DFT results

When Au2AgIn (space group I4/mmm) (on the lattice of Au2CuIn) is calculated with optB86b-vdW, the DOS within ~0.2 eV of EF is 0.274 states/eV per atom and the mean Fermi velocity ⟨vF⟩ is 13.52 10⁵ m/s.